formula & symmetry & functional & bulk elastic modulus [GPa] \\
\hline
InTeSe & P21/c & r2SCAN+rVV10 & 21 \\
NaSrP & No. 189 & DFT (r2SCAN) & 41 \\
HfMoN2 & Pnma & DFT (r2SCAN) & 306 \\
Ba3PdSb2 & No. 62 & DFT (r2SCAN) & 32 \\